Simulation summary

crystal & symmetry & system & method & remark & net spin moment of the cell [μB] & largest spin moment on one atom [μB] \\
\hline
PbFCl-type BaFI & - & S at the I position, substituted fraction x = 1/8 & PBE & - & 1 & 0.772 \\
hexagonal EuIn$_{2}$As$_{2}$ & P6$_{3}$/mmc & neutral native In interstitial, 30 atoms per supercell & r2SCAN & - & 41.57 & 6.806 \\
Al6PAs3Sb2 & Cm & neutral As vacancy (site 3 of 3), 36-atom cell & PBE & doubtful & 0.452 & 0.025 \\
rhombohedral Ba$_{2}$SrWO$_{6}$ & R-3 & neutral W-on-Ba antisite defect, 30 atoms per supercell & BLYP & - & 2 & 1.357 \\
orthorhombic ZnGaAlO$_{4}$ & Imma & neutral Zn-on-Al antisite defect, 28 atoms per supercell & r2SCAN & - & 1 & 0.130 \\
hexagonal In$_{2}$SeS & P6$_{3}$mc & P at the S position, substituted fraction x = 1/8 & rVV10 & doubtful: the moment doesn't fit the electron count, so bands are partly filled on this k-mesh & 0.556 & 0.088 \\
trigonal GaAlAs$_{2}$ & P3m1 & Si at the As position (site 1 of 6), substituted fraction x = 1/18 & HSE06 & doubtful & 0.000 & 0.000 \\
cadmium dichloride & - & Se at the Cl position in a sheet, substituted fraction x = 1/24 & LDA & - & 1 & 0.718 \\
CuAl$_{5}$S$_{8}$ thiospinel & - & neutral vacancy on the Al sublattice (6-fold site), 28 atoms per supercell & PBE & doubtful & 0.083 & 0.016 \\
monoclinic Cu$_{2}$GaAlO$_{4}$ & C2/m & neutral interstitial H, +2.4% biaxial strain in the (10-10) plane, 32-atom supercell & LDA & doubtful & 0.094 & 0.019 \\
rhodochrosite (manganous carbonate) & - & neutral native O interstitial, 40 atoms per supercell & PBE & - & 0.000 & 4.173 \\
CdTe & P3m1 & neutral Cd-on-Te antisite, 36-atom cell & PBEsol & doubtful & 0.247 & 0.032 \\